Computed values

Formula; Space group; Case; Functional; Remark; Result
Ni5SiSe2; I4/mmm; sheet, 1 layer; LDA; -; DOS near EF (about ±0.2 eV) 0.553 states/eV per atom
BaIrNiAs₂; I4̄m2, tetragonal; (100) facet, 10.0-Å-thick slab; r2SCAN-L; -; DOS near EF (about ±0.2 eV) 0.678 states/eV per atom
CuSn2; Fm-3m; (111) surface, 14.8 Å film; GGA-PBEsol; doubtful; DOS near EF (about ±0.2 eV) 0.473 states/eV per atom
Mg₃Ir₂PtIn₃; P6̄2m, hexagonal; (101̄0) facet, 6.6-Å-thick slab; TM; doubtful; DOS near EF (about ±0.2 eV) 0.537 states/eV per atom
La₆AlSb₂; P6̄2m, hexagonal; -; rMS-RPBEl; -; DOS near EF (about ±0.2 eV) 1.265 states/eV per atom
Ti₃Nb; Amm2, orthorhombic; -; r²SCAN; -; "DOS near EF (about ±0.2 eV) 1.552 states/eV per atom; Fermi velocity averaged over the Fermi surface 2.642 10⁵ m/s"
MgLaAgIn; F-43m; -; HSE03+SOC; -; "DOS near EF (about ±0.2 eV) 0.381 states/eV per atom; Fermi velocity averaged over the Fermi surface 7.149 10⁵ m/s"
Fe₇Ni₂; -; (0001) thin film, approx. thickness: 7 Å, orientation: {111} (parent cubic basis); PBEsol+SOC; -; "DOS near EF (about ±0.2 eV) 1.345 states/eV per atom; maximum local spin moment 2.783 μ_B; largest absolute orbital contribution to an atom's magnetic moment 0.080 μ_B"
Ti₃Ni₂; P4/mmm, tetragonal; (110) facet, 8.4-Å-thick slab; mBEEF; -; DOS near EF (about ±0.2 eV) 0.869 states/eV per atom
VTaNbC₃; I4mm, tetragonal; (110) facet, 6.5-Å-thick slab; r²SCAN; -; DOS near EF (about ±0.2 eV) 0.488 states/eV per atom
Ba₂Zn₂SiSn; P6̄m2, hexagonal; -; LDA; -; DOS near EF (about ±0.2 eV) 0.283 states/eV per atom
NbTe3; Cmcm; sheet, 1 layer; r²SCAN; -; DOS near EF (about ±0.2 eV) 0.446 states/eV per atom
Ba₆CaMg; I4/mmm, tetragonal; (100) facet, 6.4-Å-thick slab; HSE12s; -; DOS near EF (about ±0.2 eV) 0.911 states/eV per atom
Ni5SnAs2; -; (001) film, about 11 Å thick (on the ordered crystal's own axes), with Bi for the outermost As; MS1; -; DOS near EF (about ±0.2 eV) 0.591 states/eV per atom
Ru₃CoAl₄; I4/mmm, tetragonal; -; GGA-PBEsol; -; DOS near EF (about ±0.2 eV) 0.661 states/eV per atom
ZrVSe4; P21; (001) surface, 13.1 Å film; optB88-vdW; -; "DOS near EF (about ±0.2 eV) 0.357 states/eV per atom; near-EF spin polarization 95.91 %; maximum local spin moment 1.215 μ_B"
Ru₂PtCuAl₂; Cmmm, orthorhombic; -; WC; -; DOS near EF (about ±0.2 eV) 0.880 states/eV per atom
AuZn; P2₁3, cubic; (001) facet, 5.0-Å-thick slab; vdW-DF3-opt1; doubtful; DOS near EF (about ±0.2 eV) 0.398 states/eV per atom
ScGe₂; Cmcm, orthorhombic; (100) facet, 5.8-Å-thick slab; HISS; -; DOS near EF (about ±0.2 eV) 0.497 states/eV per atom
Ag2InSe2S; Cc; (010) surface, 6.2 Å film; GGA-PBEsol; -; DOS near EF (about ±0.2 eV) 0.752 states/eV per atom
V₅Ru₆Zn; Cmmm, orthorhombic; (010) facet, 18.9-Å-thick slab; WC; -; DOS near EF (about ±0.2 eV) 0.942 states/eV per atom
V₂RhPt₃; Pmm2, orthorhombic; (110) facet, 4.4-Å-thick slab; HSE06; -; DOS near EF (about ±0.2 eV) 0.430 states/eV per atom
WTaAs₃; C2/m, monoclinic; (100) facet, 22.1-Å-thick slab; HSE12s; -; DOS near EF (about ±0.2 eV) 0.351 states/eV per atom
V5RhPt4; P4/mmm; (110) surface, 7.6 Å film; optB88-vdW; -; DOS near EF (about ±0.2 eV) 1.316 states/eV per atom
PdNi2Al3; P4/mmm; (101) surface, 5.5 Å film; HSE06; -; DOS near EF (about ±0.2 eV) 0.434 states/eV per atom
ordered Hf₀.₂Ti₀.₈C; I4/m, tetragonal; (100) facet, 10.3-Å-thick slab; r²SCAN; -; DOS near EF (about ±0.2 eV) 0.158 states/eV per atom
LaPdAuAg; R3m, rhombohedral; -; HSE06; -; "DOS near EF (about ±0.2 eV) 0.333 states/eV per atom; Fermi velocity averaged over the Fermi surface 6.656 10⁵ m/s"
Ag3Al7; C2/m; (110) surface, 8.7 Å film; HSEsol; -; DOS near EF (about ±0.2 eV) 0.263 states/eV per atom
Ti₂TaMo₆; C2/m, monoclinic; -; HISS; -; DOS near EF (about ±0.2 eV) 0.655 states/eV per atom
NbCuSe2; P63mc; (11-20) surface, 5.3 Å film; BEEF-vdW; -; DOS near EF (about ±0.2 eV) 0.462 states/eV per atom
GePbC; P3̄m1, trigonal; -; GGA-PBEsol; -; DOS near EF (about ±0.2 eV) 0.165 states/eV per atom
Sc₂RuSn; -; (110) thin film, film thickness ~9 Å, plane indexed on the ordered lattice, Rh replacing the outermost Ru atoms; r²SCAN; -; DOS near EF (about ±0.2 eV) 0.697 states/eV per atom